Computed values

Q: What does Eliashberg theory (on r2SCAN's linear response, with PBEsol's spin-orbit correction) give for Ge$_{2}$Te$_{3}$ (space group #166) (spin-orbit: if heavy)?
A: The r2SCAN superconducting coherence length in the clean limit, including any spin-orbit correction is 62 nm, the relative width of the superconducting gap distribution on the Fermi surface in r2SCAN, with any spin-orbit coupling correction is 18 % and the λ⟨ω²⟩ (r2SCAN, with any SOC correction) is 94 meV².